Computed values

1. Zr3Si3N8 (space group P-6): DFT-PBEsol mean electron effective mass 0.47 m_e
2. CdAl₄O₇ (space group C2/c), uniaxial [100] strain of -1.2%: WC mean electron effective mass 0.40 m_e